First-principles data

Crystal  Symmetry  Case  Method  ΔE$_f$ [eV]
BaCa$_4$Te$_5$  P6$_3$/mmc  neutral vacancy on the Te sublattice, in the tellurium-rich limit  r²SCAN+rVV10  4.59
Ba$_2$FeS$_4$  P$\bar{1}$  neutral vacancy on the S sublattice, in the sulfur-rich limit  r²SCAN+rVV10  1.07
Hf3SnO2(AsO4)4  Cm  neutral O vacancy, O-rich  DFT-r2SCAN  2.19
Sc$_3$CoPt$_2$  Cmmm  neutral vacancy on the Co sublattice, in the cobalt-rich limit  DFT-r2SCAN  0.94
TaWN$_2$  P$\bar{6}$m2  neutral vacancy on the N sublattice, in the nitrogen-rich limit  DFT-r2SCAN  1.41
RhMo$_2$O$_6$  P4$_2$/mnm  neutral vacancy on the O sublattice, in the oxygen-rich limit  DFT-r2SCAN  3.90
Na$_4$Li$_3$Ag$_2$Mg$_3$Te$_8$  P3m1  neutral vacancy on the Na sublattice, in the sodium-rich limit  DFT-r2SCAN  2.77
orthorhombic Ca$_3$AsN  -  neutral vacancy on the N sublattice, in the nitrogen-rich limit  DFT-r2SCAN  3.71
Mn$_4$VN$_5$  I4/m  neutral vacancy on the N sublattice, in the nitrogen-rich limit  DFT-r2SCAN  1.03
PbCdRu$_2$O$_7$  Imma  neutral vacancy on the O sublattice, in the oxygen-rich limit  DFT-r2SCAN  1.45
KY2AgTe4  Cmcm  neutral Te vacancy, Te-rich  r²SCAN+rVV10  2.21
InIr$_3$Te$_2$S$_3$  P2$_1$2$_1$2$_1$  neutral vacancy on the Te sublattice, in the tellurium-rich limit  r²SCAN+rVV10  3.51
Ni$_5$Pd$_7$  C2/m  neutral vacancy on the Ni sublattice, in the nickel-rich limit  DFT-r2SCAN  0.88
NiCr$_3$Ru$_4$(BO$_3$)$_8$  R$\bar{3}$  neutral vacancy on the O sublattice, in the oxygen-rich limit  DFT-r2SCAN  5.19
Co$_2$Al$_9$  P2$_1$/c  neutral vacancy on the Co sublattice, in the cobalt-rich limit  DFT-r2SCAN  2.52
CuZn$_{19}$SnGe$_{19}$N$_{40}$  P1  neutral vacancy on the N sublattice, in the nitrogen-rich limit  DFT-r2SCAN  0.82